transition-state theory on optB88-vdW//r2SCAN+rVV10 gives the reaction Ru(tmm)(CO)3 → Ru(tmm)(CO)2* + CO (Ru(tmm)(CO)3 = tricarbonyl(trimethylenemethane)ruthenium) at a full inhibitor layer of aniline (bound by aniline → C6H6N* + H*; 1.4 per nm²), less one molecule per cell, on dried a-SiO₂ with strained, exposed Si sites and 1.4 free OH/nm² (in-plane cell area 1.45 nm², pressure of the gas 10 Pa) (remark: not checked against measurements; an unconfirmed saddle; one patch of a glass that a learned potential made; the slab has a lower form; with estimated vibrations) a log10 of the net rate per site in s⁻¹, ignoring competing reactions (150 °C) of -12.3, a log10 of the net rate per site in s⁻¹, ignoring competing reactions (250 °C) of -10.1 and a log10 of the net rate per site in s⁻¹, ignoring competing reactions (350 °C) of -8.7.
transition-state theory on ωB97M-V//r2SCAN+rVV10 gives the reaction O-H* + Hf(NMe2)4 → O-Hf(NMe2)3* + HNMe2 (Hf(NMe2)4 = tetrakis(dimethylamido)hafnium) at a full inhibitor layer of 1,2,4-triazole (bound by triazole + OH* → C2H2N3* + H2O; 4.2 per nm²) on non-crystalline HfO₂ with 6.7 surface OH groups per square nanometer (in-plane cell area 1.19 nm², pressure of the gas 10 Pa) (remark: not checked against measurements; a surface atom is drawn up, over an unknown barrier; one patch of a glass that a learned potential made; with estimated vibrations) a log10 of the net rate per site in s⁻¹, ignoring competing reactions (150 °C) of -5.6, a log10 of the net rate per site in s⁻¹, ignoring competing reactions (250 °C) of -5.5 and a log10 of the net rate per site in s⁻¹, ignoring competing reactions (350 °C) of -5.5.
transition-state theory on ωB97M-V//r2SCAN+rVV10 gives the reaction BuSH → SBu* + H* (by S-H scission, opening one of the surface's Si-N bonds; BuSH = butanethiol) on (0001) surface of β-Si₃N₄ with 6.0 OH and 6.0 NH groups per square nanometre (in-plane cell area 1.50 nm², pressure of the gas 10 Pa) (remark: r2SCAN+rVV10 missed its lab check on sticking probabilities; a higher saddle may lie on the way; a lower path may exist; the product can fall back, so it assumes a further step that takes 1 s; the slab has a lower form; with estimated vibrations) a log10 of the net rate per site in s⁻¹, ignoring competing reactions (150 °C) of -27.5, a log10 of the net rate per site in s⁻¹, ignoring competing reactions (250 °C) of -25.1, a log10 of the net rate per site in s⁻¹, ignoring competing reactions (350 °C) of -23.4 and a log10 of the net rate per site in s⁻¹, ignoring competing reactions (450 °C) of -22.2.
transition-state theory on r2SCAN+rVV10 gives the reaction RuCp2 → C10H9Ru* + H* (by C-H scission, on the surface's metal atoms; RuCp2 = bis(cyclopentadienyl)ruthenium) at a full inhibitor layer of butanal (bound by butanal → C4H7O* + ½ H2; 5.6 per nm²) on bare TiN(100) surface (in-plane cell area 1.78 nm², pressure of the gas 10 Pa) (remark: not checked against measurements; from a constrained structure, not a true saddle; the final products' energy is unknown; with estimated vibrations) a log10 of the net rate per site in s⁻¹, ignoring competing reactions (150 °C) of -59.5, a log10 of the net rate per site in s⁻¹, ignoring competing reactions (250 °C) of -48.1 and a log10 of the net rate per site in s⁻¹, ignoring competing reactions (350 °C) of -40.3.
transition-state theory on optB88-vdW//r2SCAN+rVV10 predicts that the reaction O-H* + Mo(NtBu)2(NMe2)2 → O-Mo(NtBu)2(NMe2)* + HNMe2 (Mo(NtBu)2(NMe2)2 = bis(tert-butylimido)bis(dimethylamido)molybdenum) at a full inhibitor layer of butylphosphonic acid (bound by BuPO3H2 + OH* → PC4H10O3* + H2O; 5.4 per nm²), less one molecule per cell, on non-crystalline Al₂O₃ with 7.2 surface OH groups per square nanometer (in-plane cell area 1.11 nm², pressure of the gas 10 Pa) (remark: not checked against measurements; crowded by its periodic images; from a constrained structure, not a true saddle; one patch of a glass that a learned potential made; the final products' energy is unknown; the reference layer relaxed to a lower form; the slab has a lower form; with estimated vibrations) has a log10 of the net rate per site in s⁻¹, ignoring competing reactions (150 °C) of -98.4, a log10 of the net rate per site in s⁻¹, ignoring competing reactions (250 °C) of -80.7 and a log10 of the net rate per site in s⁻¹, ignoring competing reactions (350 °C) of -68.7.
transition-state theory on optB88-vdW//r2SCAN+rVV10 gives the reaction HfCp(NMe2)3 → Hf(C5H5)(NMe2)2* + NMe2* (HfCp(NMe2)3 = (cyclopentadienyl)tris(dimethylamido)hafnium) at a full inhibitor layer of methanethiol (bound by MeSH → CH3S* + ½ H2; 6.1 per nm²), less one molecule per cell, on bare Cu(111) (1.48 nm² cell, gas at 10 Pa) (remark: not checked against measurements; an unconfirmed saddle; the inhibitors move aside, over an unknown barrier; the product can fall back, so it assumes a further step that takes 1 s; with estimated vibrations) a log10 of the net rate per site in s⁻¹, ignoring competing reactions (150 °C) of -17.5, a log10 of the net rate per site in s⁻¹, ignoring competing reactions (250 °C) of -17.5 and a log10 of the net rate per site in s⁻¹, ignoring competing reactions (350 °C) of -17.4.
transition-state theory on rev-vdW-DF2//r2SCAN+rVV10 gives the reaction [C4H12NSi]* + Zr(NMe2)4 → NMe2* + [C4H12NSi]Zr(NMe2)3* (Zr(NMe2)4 = tetrakis(dimethylamido)zirconium) at a full inhibitor layer of bis(dimethylamino)dimethylsilane (bound by SiMe2(NMe2)2 → SiC4H12N* + C2H6N*; 1.3 per nm²) on bare W(110) slab (in-plane cell area 1.48 nm², pressure of the gas 10 Pa) (remark: not checked against measurements; from a constrained structure, not a true saddle; the final products' energy is unknown; with estimated vibrations) a log10 of the net rate per site in s⁻¹, ignoring competing reactions (150 °C) of -35.0, a log10 of the net rate per site in s⁻¹, ignoring competing reactions (250 °C) of -29.7 and a log10 of the net rate per site in s⁻¹, ignoring competing reactions (350 °C) of -26.0.
transition-state theory on optB88-vdW//r2SCAN+rVV10 gives the reaction MoCl5 → MoCl4* + Cl* on bare Pt(111) slab (in-plane cell area 1.07 nm², pressure of the gas 10 Pa) (remark: r2SCAN+rVV10 missed its lab check on sticking probabilities; includes a change of the surface's moments; its electronic state is in doubt; the product can fall back, so it assumes a further step that takes 1 s) a log10 of the net rate per site in s⁻¹, ignoring competing reactions (150 °C) of 0.4, a log10 of the net rate per site in s⁻¹, ignoring competing reactions (250 °C) of 0.4, a log10 of the net rate per site in s⁻¹, ignoring competing reactions (350 °C) of 0.4 and a log10 of the net rate per site in s⁻¹, ignoring competing reactions (450 °C) of 0.4.
transition-state theory on rev-vdW-DF2//r2SCAN+rVV10 predicts that the reaction O-H* + Ru(EtCp)2 → O-Ru(EtCp)* + EtCpH (Ru(EtCp)2 = bis(ethylcyclopentadienyl)ruthenium) at a full inhibitor layer of acetic acid (bound by AcOH + OH* → C2H3O2* + H2O; 3.9 per nm²), less one molecule per cell, on non-crystalline Ta₂O₅ with 4.7 surface OH groups per square nanometer (in-plane cell area 1.27 nm², pressure of the gas 10 Pa) (remark: not checked against measurements; no saddle was found; one patch of a glass that a learned potential made; other bonds change too; the products lie above the transition state; the slab has a lower form; with estimated vibrations) has a log10 of the net rate per site in s⁻¹, ignoring competing reactions (150 °C) of -12.5, a log10 of the net rate per site in s⁻¹, ignoring competing reactions (250 °C) of -9.2 and a log10 of the net rate per site in s⁻¹, ignoring competing reactions (350 °C) of -7.0.
transition-state theory on optB88-vdW//r2SCAN+rVV10 predicts that the reaction [C4H10O3P]H* + Ru(EtCp)(dmpd) → [C4H10O3P]Ru(EtCp)* + Hdmpd (Ru(EtCp)(dmpd) = (2,4-dimethylpentadienyl)(ethylcyclopentadienyl)ruthenium) at a full inhibitor layer of butylphosphonic acid (bound by BuPO3H2 → PC4H10O3* + ½ H2; 5.7 per nm²) on bare Ru(0001) slab (in-plane cell area 1.57 nm², pressure of the gas 10 Pa) (remark: not checked against measurements; from a constrained structure, not a true saddle; the final products' energy is unknown; the reference layer relaxed to a lower form; with estimated vibrations) has a log10 of the net rate per site in s⁻¹, ignoring competing reactions (150 °C) of -75.6, a log10 of the net rate per site in s⁻¹, ignoring competing reactions (250 °C) of -61.4 and a log10 of the net rate per site in s⁻¹, ignoring competing reactions (350 °C) of -51.7.
transition-state theory on ωB97M-V//r2SCAN+rVV10 gives the reaction O-H* + HfCl4 → O-HfCl3* + HCl at a full inhibitor layer of acetylacetone (enol) (bound by Hacac + OH* → C5H7O2* + H2O; 3.0 per nm²), less one molecule per cell, on hydroxylated monoclinic ZrO2(-111), with 4.5 bridging OH per nm² (1.33 nm² cell, gas at 10 Pa) (remark: not checked against measurements; a lower path may exist; from a constrained structure, not a true saddle; the reference layer relaxed to a lower form; the top may be a constrained point on the way into the layer; with estimated vibrations) a log10 of the net rate per site in s⁻¹, ignoring competing reactions (150 °C) of 1.2, a log10 of the net rate per site in s⁻¹, ignoring competing reactions (250 °C) of 3.4 and a log10 of the net rate per site in s⁻¹, ignoring competing reactions (350 °C) of 4.0.
transition-state theory on HSE06-D3(BJ)//r2SCAN+rVV10 predicts that the reaction Ru(tmm)(CO)3 → C7H5O3Ru* + H* (by C-H scission; Ru(tmm)(CO)3 = tricarbonyl(trimethylenemethane)ruthenium) on amorphous WO3 with 4.1 OH per nm² (a model of tungsten's native oxide) (1.46 nm² cell, gas at 10 Pa) (remark: r2SCAN+rVV10 missed its lab check on sticking probabilities; one patch of a glass that a learned potential made; the product can fall back, so it assumes a further step that takes 1 s; with estimated vibrations) has a log10 of the net rate per site in s⁻¹, ignoring competing reactions (150 °C) of -24.1, a log10 of the net rate per site in s⁻¹, ignoring competing reactions (250 °C) of -22.2, a log10 of the net rate per site in s⁻¹, ignoring competing reactions (350 °C) of -20.9 and a log10 of the net rate per site in s⁻¹, ignoring competing reactions (450 °C) of -19.9.
transition-state theory on rev-vdW-DF2//r2SCAN+rVV10 predicts that the reaction [C4H9O3P]H* + MoCl5 → [C4H9O3P]MoCl4* + HCl at a full inhibitor layer of butylphosphonic acid (bound by BuPO3H2 + OH* → PC4H10O3* + H2O; 5.6 per nm²) on Cu₂O(100) with 5.6 bridging OH/nm² (model of native copper oxide) (in-plane cell area 1.43 nm², pressure of the gas 10 Pa) (remark: not checked against measurements; from a constrained structure, not a true saddle; the adsorbed precursor is ionized, so this holds only at about one per cell; the final products' energy is unknown; with estimated vibrations) has a log10 of the net rate per site in s⁻¹, ignoring competing reactions (250 °C) of -43.1, a log10 of the net rate per site in s⁻¹, ignoring competing reactions (400 °C) of -33.4 and a log10 of the net rate per site in s⁻¹, ignoring competing reactions (550 °C) of -27.2.
transition-state theory on optB88-vdW//r2SCAN+rVV10 predicts that the reaction Ru(tmm)(CO)3 → C7H5O3Ru* + H* (by C-H scission; Ru(tmm)(CO)3 = tricarbonyl(trimethylenemethane)ruthenium) at a full inhibitor layer of ethanol (bound by EtOH → C2H5O* + ½ H2; 5.9 per nm²), less one molecule per cell, on bare Mo(110) slab (in-plane cell area 1.54 nm², pressure of the gas 10 Pa) (remark: not checked against measurements; a lower path may exist; assumes that the H is carried off; from a constrained structure, not a true saddle; the inhibitors move aside, over an unknown barrier; the reference layer relaxed to a lower form; the top may be a constrained point on the way into the layer; with estimated vibrations) has a log10 of the net rate per site in s⁻¹, ignoring competing reactions (150 °C) of -8.1, a log10 of the net rate per site in s⁻¹, ignoring competing reactions (250 °C) of -6.9 and a log10 of the net rate per site in s⁻¹, ignoring competing reactions (350 °C) of -6.0.